First-principles data

Sr₂CoCmO₆ (space group P-1); r²SCAN+U; electron mass (at 2° from [01−1]): 0.21 m_e; electron mass (along [1−1−1]): 3.4 m_e; electron mass (at 18° from the normal to the bc plane): 3.6 m_e
NiCoTe2 (space group P-4m2); r²SCAN+rVV10; volume: 21 Å³ per atom
CsOsP₂O₈ (space group P-3); r2SCAN; mean spins with what they induce (Os): 3 μB
Fr3Rb(TeO3)2 (space group P-3m1); HSE06; calculated least direct gap: 4.69 eV; calculated band gap with spin-orbit coupling: 4.53 eV; calculated least direct gap with spin-orbit coupling: 4.67 eV
C₇H₁₂N₂O₂ (space group P-1); r²SCAN+rVV10; electron mass (at 28° from [1−10]): 2.4 m_e; electron mass (at 10° from [11−1]): 8.0 m_e; electron mass (at 26° from the normal to the bc plane): 10 m_e
Mn₂La₂SrO₇ (space group I4/mmm); r²SCAN+U; magnetisation: 0.60 T; spin polarisation at Fermi level: 100 %
ZnAuBa₂N (space group P2₁/m); r²SCAN+rVV10 (remark: metallic, and in good metals electrons carry most of the heat); bulk over shear modulus: 2.56; longitudinal sound speed: 2.42 km/s; transverse sound speed: 1.23 km/s; mean sound speed: 1.37 km/s; Debye temperature: 138 K; minimum lattice thermal conductivity: 0.31 W/(m K)
AlCu₃Y₂ (space group Fmmm); r2SCAN; colour CIELAB (L*): 86; colour CIELAB (a*): -2; colour CIELAB (b*): 26; colour CIELAB (C*): 26
Cu2AuIn (space group Pmmn); r2SCAN; electrons per atom (filled shells, In 5p): 2.7; band centre from the Fermi level (filled shells, In 5p): -3.90 eV
Gd3BiSn4O14 (space group R-3m); r2SCAN; Curie Weiss temperature: -9.7 K
Na₂UO₉P₂ (space group Pna2₁); r²SCAN shifted to the HSE06 gap; refractive index at long wavelengths: 1.68; electronic permittivity: 2.83; refractive index at 589 nm: 1.71; birefringence at long wavelengths: 0.058; birefringence at 589 nm: 0.044; Abbe number: 34
SrMg3Pt (space group P21/m); r2SCAN; interband ε2 (0.5 eV): 103; interband ε2 (0.75 eV): 60; interband ε2 (1 eV): 36; interband ε2 (1.25 eV): 24; interband ε2 (1.5 eV): 16; interband ε2 (2 eV): 11